Computed values

According to HSE06+D3(BJ), interstitial O near the interface of amorphous HfO2 on monolayer MoS2 (0.4 Å into the monolayer MoS2 from interface 1, bonded to 3 Hf at charge +1, bonded to 3 Hf at charge -2) (remark: one site in one model; includes a wider rearrangement of the stack; the defect moves or rebonds away from this site; not converged with the cell's size; its depth differs with its charge; this method missed its lab check) has a trap level E_t(0/-2) measured from E_V of the MoS2 monolayer of 1.82 eV, a (0/-2) transition level below the conduction band minimum of monolayer MoS2 of 0.30 eV, a (0/-2) charge transition level above the VBM of amorphous HfO2 of 2.65 eV and an energy from the 0/-2 transition level up to the amorphous HfO2 CBM of 2.90 eV. At the optB88-vdW//rev-vdW-DF2 level, CH3 adsorbate on RuAl(100) (Al termination) precovered with acetylacetonate at 2.5 nm⁻² (1.61 nm² cell, acac: acetylacetonate) (remark: the same calculation in rev-vdW-DF2 missed its lab check on clean surfaces; the clean surface's cell may differ in width) shows a ΔE_ads relative to the clean surface (positive = weaker adsorption) of 0.01 eV. According to r²SCAN, Ti-site La (La_Ti) in TiC [Fm-3m] (remark: not checked against measurements) has a heat of solution of lanthanum (references: bulk La and bulk Ti) of 7.50 eV. According to CCSD(T)//ωB97X-D3(BJ), the gas-phase dissociative electron attachment e⁻ + SbH2(OtBu) → SbH2 + OtBu⁻ (remark: not checked against measurements) has a 0 K thermochemical threshold energy of 0.93 eV. According to rev-vdW-DF2, the band of the bend of OH bonded to Si (the lower in wavenumber of 2 such; one mode per cell) at the reacting site after the step O-SiH2I* + H2O → O-SiH2(OH)* + HI (earlier: SiH2I2 binds at O-H and loses I as HI) on α-cristobalite SiO2(101) with 4.9 single silanols per nm² (1.6 nm² cell) (remark: such values missed their lab check in r2SCAN+rVV10; the product may have lower forms) has an ω_harm of 1021 1/cm. According to HISS, V_O defect in the interface region of Al2O3 on Si(001) (interface 2 (lower Si (001) face vs. Al2O3), 1.0 Å into a-Al2O3, site with bonds to 2 Al and 1 Si) (remark: one site in one model; a metastable level in HSE06; a lower structure may be missing; the same calculation in HSE06 missed its lab check) has an energy of the +2/+1 charge transition level above the valence-band maximum of silicon of 0.08 eV. According to HSE, Al-site Au (Au_Al) in corundum (Al2O3) (overall spin moment 1 μB when the defect charge is +1, 2 μB when it is 0) (remark: from an extrapolated curve; such barriers missed their lab check, and real ones can be far lower) has a hole capture barrier E_b (classical, CCD, initial charge state q = 0) of 0.29 eV. At the HSE level, S-site P (P_S) in stibnite Sb2S3 (4c Wyckoff site, 3 Sb neighbors at an average of 2.72 Å, chemical potentials referenced to the elemental phases (Δμ_i = 0)) (remark: an unsure finite-size correction; not checked against measurements) shows a defect formation energy of the +5 charge state for E_F at the valence band edge of -2.15 eV. According to HSE06 on r2SCAN geometries, a Ga atom (neighbours O at 1.82, 1.88 and 1.94 Å; H at 1.60 Å; nearest metal Zn at 3.15 Å; 1.6 Å from the defect) at an O vacancy holding one H (charge +1; as H on metal; the missing O was bonded to 1 In, 1 Ga and 1 Zn; nearest metals Ga at 1.8 Å, Zn at 2.3 Å, In at 2.6 Å, Ga at 3.2 Å and Zn at 3.3 Å) in non-crystalline In–Ga–Zn oxide with [In]:[Ga]:[Zn] = 1:2:1 (remark: such values missed their lab check; a learned potential made the glass) has a gallium-71 quadrupolar coupling C_Q of -18.3 MHz and an electric field gradient asymmetry parameter of 0.67. At the r²SCAN level, a C–Sn defect pair (C_O–Sn_Ga) in β-Ga2O3 (most stable geometry for each charge state) (remark: not checked against measurements) shows a V_rel (q = -1, E_F = VBM) of 16.6 Å³, a V_rel (q = -1, E_F = CBM) of 9.4 Å³, a change in formation energy per unit tensile biaxial strain in the (001) plane for charge state -1 with the Fermi level at the valence band maximum of -284 meV/% and a dE^f/dε under [100] uniaxial tension, charge state -1, E_F = E_V of -82 meV/%. At the r²SCAN level, Y-site vanadium in C-type Y2O3 (yttrium site having 6 oxygen neighbours, mean distance 2.28 Å, excess of spin-up over spin-down worth 1 μB at charge +1 and 2 μB at charge 0) (remark: such values missed their lab check) shows an emission FWHM at 0 K for electron capture in charge state +1 of 0.60 eV. At the HSE06 on r2SCAN+rVV10 geometries level, 2H-stacked WSe2 (P63/mmc) in which antimony substitutes for 2.08% of the selenium atoms (impurity density 6.7×10²⁰ cm⁻³) (layered bulk crystal, periodic neutral dopants, pristine r2SCAN+rVV10 cell, no SOC) (remark: this method missed its lab check) shows a m*_opt along c (rigid-band model of the undoped host at the same hole density) of 1.18 m_e and a conductivity effective mass perpendicular to c for the undoped host with rigid bands at the same hole concentration of 0.664 m_e. According to HSE06 on r2SCAN+rVV10 geometries, Pca2₁ HfO2 with 6.25% Er on cation sites, compensated by vacancies on 1.56% of O sites ((111) film with ε_xx = ε_yy = 0% in the film plane, one Hf30Er2O63 SQS supercell, homogeneous reversal via space group Pbcm, O atoms traversing the cation planes) (remark: not checked against measurements) has a polarisation switching barrier of 191.7 meV per formula unit. At the r²SCAN level, a Ga atom (neighbours O at 1.82, 1.83, 1.83 and 1.94 Å; nearest metal Ga at 3.00 Å; 3.17 Å from the defect) at interstitial H (charge +1; as a hydroxyl; nearest metals In at 2.5 Å, In at 2.6 Å, In at 2.7 Å, In at 2.7 Å and Ga at 3.2 Å) in amorphous InGaO_x (In/Ga = 2/1) (remark: such values missed their lab check; a learned potential made the glass) shows a gallium-71 quadrupolar coupling C_Q of 21.1 MHz and an electric field gradient asymmetry parameter of 0.89. According to r2SCAN with HSE06 band edges, Cr on Zn's site in MgZnO2 [Pmc21] (an ordered alloy, in the growth that favours it most, with chemical potentials relative to the elements of -1.46 eV for Cr and 0 eV for Zn) (remark: the host itself is unstable; the chemical potentials are unsure; an unsure finite-size correction; not checked against measurements) has a defect formation energy of the +3 charge state for E_F at the valence band edge of -3.11 eV, a defect formation energy of the +2 charge state for E_F at the valence band edge of -3.26 eV and an E_form (E_F at midgap) of 0.60 eV. At the HSE06 on r2SCAN geometries level, an O atom (bonded to 2 Ga and 1 Zn; to 2 Ga and 2 Zn without the defect; 3.72 Å from the defect) at interstitial H (charge -1; as a hydroxyl; nearest metals Zn at 2.3 Å, Ga at 2.5 Å, In at 2.7 Å, In at 3.0 Å and Ga at 3.1 Å) in non-crystalline In–Ga–Zn oxide with [In]:[Ga]:[Zn] = 2:3:1 (remark: such values missed their lab check; a learned potential made the glass; it may ionize in a larger cell; metals trap two of the electrons, and in HSE06 such forms are almost never as stable as charge +1; includes a lasting rearrangement of the glass) shows a ¹⁷O NMR quadrupolar coupling parameter C_Q of 5.91 MHz. At the r²SCAN level, an O vacancy defect (Vac_O) in cubic Sc2O3 (overall spin moment 1 μB when the defect charge is +1, 0 μB when it is 0) (remark: such values missed their lab check) shows an E(q = +1, R_eq of q = 0) − E(q = +1, R_eq of q = +1) of 0.80 eV, a S_HR in charge state +1, from the geometry of charge state 0 of 14, an effective phonon frequency ħΩ for charge state +1 in the +1/0 configuration coordinate diagram of 47 meV, an E(q = 0, R_eq of q = +1) − E(q = 0, R_eq of q = 0) of 0.75 eV, a S_HR in charge state 0, from the geometry of charge state +1 of 13 and an effective phonon frequency ħΩ for charge state 0 in the +1/0 configuration coordinate diagram of 45 meV. At the PBEsol on r2SCAN+rVV10 geometries level, a polar o-phase (Pca21) ZrO2 (001) film with 6 layers of metal ions and vacuum on both sides (c-axis polarization, 1×2 cell (53 Å²) containing 1 O vacancy and 2 Dy in place of Zr, the dopants in the outermost cation plane on the P− side, with 2 OH⁻ adsorbed on P+ and 2 H⁺ on P−) (remark: not checked against measurements; sensitive to the arrangement of H) shows a change in vacuum-level discontinuity on dopant incorporation (surface with positive polarization charge minus surface with negative polarization charge) of -0.19 eV. At the ωB97M-V/C-PCM//B3LYP-D4 level, the aqueous cleavage of the Si-N bond of SiF3-NHSiF3 (a cluster model of silicon nitride) by HF2⁻ (3 further explicit waters, etchant at 1 mol/L, an alternative to the lowest path found, associative path) (remark: this method missed its lab check; ωB97M-V's Si-N barriers are far below those from measured etch rates) shows a Gibbs free energy barrier at 25 °C (largest rise from the reactants or any preceding minimum) of 38.2 kJ mol⁻¹. According to G0W0@ωB97X-D3(BJ)//ωB97X-D3(BJ), gaseous InMe3(py) (name: trimethyl(pyridine)indium) has a vertical ionization energy from occupied level 1 (counted from the HOMO, degenerate levels as one) of 8.4 eV. According to r²SCAN, an O atom (bonded to 4 In; 3.92 Å from the defect) at an O vacancy with one H 2.8 Å away (charge -1; as H on metal; the missing O was bonded to 2 In and 1 Zn; the metals nearest to the vacant site are In at 1.8 Å, Zn at 1.9 Å, In at 2.5 Å, Zn at 2.7 Å and In at 3.6 Å) in amorphous InZnO_x (In/Zn = 5/1) (remark: not checked against measurements; a learned potential made the glass; it may ionize in a larger cell; metals trap two of the electrons, and in HSE06 such forms are almost never as stable as charge +1; without the cell's charged background, about 0.2 eV higher per unit of positive charge; with the core hole its sign may differ) has a ΔE_B(O 1s, initial state) with respect to the pristine-film O average of -0.29 eV and an initial-state O 1s core-level binding energy shift relative to the same atom in the defect-free structure of -0.22 eV. At the r2SCAN+rVV10 level, the band of the wag of NH2 bonded to Hf and Si (the 4th highest in wavenumber of 4 such; one mode per cell) at the reacting site after the step N-H* + HfBr4 → N-HfBr3* + HBr on β-Si3N4(0001) surface terminated with 6.0 NH2 and 6.0 NH per nm² (1.5 nm² surface cell) (remark: not checked against measurements; the product may have lower forms; less sure, as it couples to atoms that were held) shows an IR intensity per cell with the field normal to the surface of 7.4 km/mol. According to DD-r2SCAN, a native O interstitial (O_i) in ferroelectric orthorhombic HfO2 (overall spin moment 1 μB when the defect charge is -1, 0 μB when it is -2) (remark: one charge is never the lowest (negative U)) has a ΔQ (-1/-2) of 3.64 amu^½ Å and a maximum ionic displacement between the -1 and -2 charge states of 0.28 Å. According to HSE, In replacing Hf near the interface of an amorphous HfO2 layer on amorphous In3GaZn2O8 (a-In3GaZn2O8 side, 0.0 Å from interface 1, site with 6 O nearest neighbors) (remark: one site in one model) has a M_tot (spin) for charge state 0 of 1 μ_B, a closest-neighbor bond length of the In atom, to O, charge state 0 of 2.070 Å, a q_IAO(In), charge state 0 of 1.16 e and a maximum on-site spin moment from Hirshfeld partitioning, on O, charge state 0 of 0.59 μ_B. According to RPBE, Ti-site Si at the Σ5 (310)[001] symmetric tilt grain boundary of cubic rock-salt TiN (solute concentration at the boundary of 1 atom/0.57 nm²) (remark: not checked against measurements) has a min E_seg vs. substitutional solute in bulk TiN (E_seg < 0: segregation favored) of -0.30 eV. At the r²SCAN level, a freestanding 5-nm-thick (111)-oriented thin film of Au [Fm-3m] (21-atomic-layer-thick film) (remark: this method missed its lab check on elements' work functions) shows a workfunction ϕ of 5.16 eV. According to LAK with a full core hole on r2SCAN geometries, the O atom (of those within 4 Å) whose 1s level changes most at an O vacancy (charge 0) in amorphous InZnO_x (In/Zn = 1/3) (remark: such values missed their lab check; a learned potential made the glass; most sites may ionize in a larger cell; some sites aren't minima in HSE06; some sites include a lasting rearrangement of the glass) has an O K-edge absorption centroid shift relative to the same atom without the defect, averaged over the 11 sites coordinated by 1 In and 3 Zn of -0.01 eV and a per-atom defect-induced shift of the O K-edge centroid, averaged over the 7 O sites coordinated by 4 Zn of -0.06 eV. According to GGA-PBEsol, the band of the umbrella of CH3 bonded to Si (one mode per cell) at the reacting site after the step SiH3CH3(g) → SiH2CH3* + H* (at the two atoms of one dimer (bare Ge and bare Ge)) on germanium (001) (clean, 2x1 reconstruction) (2.6 nm² surface cell) (remark: the product may have lower forms) has an ω_harm of 1203 1/cm. According to r²SCAN, TiO2 [P42/mnm] (rutile-type, (010)[001] shear, all other stress components relaxed) (remark: past the first instability in r2SCAN) has an elastic strain energy per atom at a shear strain of 3.5% of 5.1 meV/atom, an elastic strain energy per atom at a shear strain of 7% of 20.3 meV/atom, an elastic strain energy per atom at a shear strain of 10.5% of 45.3 meV/atom, an elastic strain energy per atom at a shear strain of 14% of 79.6 meV/atom, an elastic strain energy per atom at a shear strain of 17.5% of 122.7 meV/atom and an elastic strain energy per atom at a shear strain of 21% of 173.6 meV/atom. At the LAK ΔSCF on r2SCAN geometries level, a Zn atom (neighbours O at 2.00, 2.01, 2.03, 2.08 and 2.31 Å; nearest metal Zn at 2.88 Å) in non-crystalline In–Ga–Zn oxide with [In]:[Ga]:[Zn] = 1:4:1 (quenched, defect-free, sample ID 3) (remark: not checked against measurements; a learned potential made the glass) shows a Zn 2p chemical shift in binding energy, referenced to the average of all Zn sites in the defect-free film of 0.12 eV. According to harmonic transition-state theory on optB88-vdW//rev-vdW-DF2, the reaction MoF5* + H* → MoF4* + HF* on Mo(110) precovered with 10.7 H per nm² (1.12 nm² cell) (remark: the same calculation in rev-vdW-DF2 missed its lab check on clean surfaces' barriers; an adsorbed state may be short-lived; only an estimate, as no saddle converged; may be too fast, as any rise to the separated fragments isn't counted) has a common logarithm of the rate constant of the forward reaction in s⁻¹ per site, at 200 °C and unit coverages of -4.0, a common logarithm of the rate constant of the forward reaction in s⁻¹ per site, at 300 °C and unit coverages of -0.8 and a common logarithm of the rate constant of the forward reaction in s⁻¹ per site, at 400 °C and unit coverages of 1.5. According to r²SCAN, Cu Σ5 (001) twist GB (fcc) with Co (solute on the Cu site 2.8 Å away from the interface plane, boundary area of 0.64 nm² per solute atom) (remark: this method missed its lab check) has an impurity segregation energy with respect to the substitutional position in bulk Cu (negative = attractive) of 0.00 eV.